Computed values

1. GeSi7 (Pmma, #51), Ge_{Si}× (site 2 of 5), 32-atom supercell: GW (G0W0 from PBE) calculated max. energy gap near EF 0.924 eV, calculated energy gap between occupied and unoccupied states 0.924 eV